According to r2SCAN+rVV10, the band of the bend of OH bonded to Si (the highest in wavenumber of 3 such; one mode per cell) at the reacting site after the step O-H* + SiMe3Cl → O-SiMe3* + HCl on amorphous SiO2 with 4.1 OH/nm² (computational cell 1.5 nm² in area) (remark: such values missed their lab check in r2SCAN+rVV10; one small patch, and a learned potential made the glass; the product may have lower forms) has a vibrational frequency in the harmonic approximation of 1161 cm-1 and a vibrational wavenumber in the harmonic approximation with hydrogen exchanged for deuterium of 840 cm-1.

At the r2SCAN level, C on O's site next to Si on Hf's site in HfZrO4 in Pc (polar orthorhombic phase, Hf and Zr in alternate (001) planes, charge +4, at a 4-fold site of O, C1 symmetry, local vibrational mode: the 5th highest of 5) (remark: its lab check passed, but had no case like this; may lie within the host's longitudinal optical band) shows a vibrational frequency in the harmonic approximation of 813 cm-1, a harmonic wavenumber ν̃ with the defect's carbon-12 atom replaced by carbon-13 of 809 cm-1, a harmonic vibrational frequency with silicon-30 substituted for the defect's silicon-28 atom of 811 cm-1 and a ¹⁸O-labelled mode wavenumber in the harmonic approximation (label replacing one ¹⁶O at 1.68 Å from the Si of the defect) of 797 cm-1.

At the rev-vdW-DF2 level, the band of the skeletal bend at Hf bonded to five F and O (mixed with the skeletal bend at Hf bonded to two F and four O; 2 modes per cell) on F-covered amorphous HfO2 (6.7 F nm⁻²) (computational cell 1.2 nm² in area) (remark: such values missed their lab check in r2SCAN+rVV10; one small patch, and a learned potential made the glass; less sure, as it couples to atoms that were held) shows a harmonic band position averaged over modes with intensities as weights of 483 cm-1.

According to HSE06 at r2SCAN's lattice, Mg on Si's site in beta-Si3N4 in P63/m (charge 0, Cs symmetry, local vibrational mode: the highest of 6, mostly of atoms other than the defect's Mg) (remark: may lie within the host's longitudinal optical band) has a vibrational frequency in the harmonic approximation of 1207 cm-1.

According to r2SCAN+rVV10, the band of the symmetric Si-Cl stretch of Cl bonded to Si (mixed with the Si-Si stretch of SiH bonded to two Cl and Si; one mode per cell) at the reacting site after the step SiH2Cl2(g) → SiHCl2* + H* (at two bonded surface atoms (bare Si and bare Si)) on otherwise H-covered Si(110) (1.3 nm² cell) (remark: the product may have lower forms) has a vibrational frequency in the harmonic approximation of 528 cm-1 and a vibrational wavenumber in the harmonic approximation with hydrogen exchanged for deuterium of 513 cm-1.

At the ωB97X-D3(BJ) level, gaseous CCl2I (name: dichloroiodomethyl radical) shows an ω_1 (harmonic, 6 modes in ascending order) of 196 cm-1, an ω_2 (harmonic, 6 modes in ascending order) of 209 cm-1, an ω_3 (harmonic, 6 modes in ascending order) of 239 cm-1, an ω_4 (harmonic, 6 modes in ascending order) of 412 cm-1, an ω_5 (harmonic, 6 modes in ascending order) of 877 cm-1 and an ω_6 (harmonic, 6 modes in ascending order) of 937 cm-1.

At the PBEsol level, the band of the antisymmetric Ge-H stretch of GeH3 bonded to Ge (2 modes per cell) at the reacting site before the step GeH3* → GeH* + H2(g) (at two bonded surface atoms (Ge-GeH3 and Ge-H)) on H/Ge(110) (H-capped everywhere but the reacting site) (computational cell 1.4 nm² in area) shows a harmonic band position averaged over modes with intensities as weights of 2084 cm-1.

At the PBEsol at r2SCAN's lattice level, the phosphorus-hydrogen pair (P_Si–H_i) in 4H-SiC in P63mc (4H polytype, charge 0, Cs symmetry, local vibrational mode: the highest of 5) shows a vibrational frequency in the harmonic approximation of 1482 cm-1.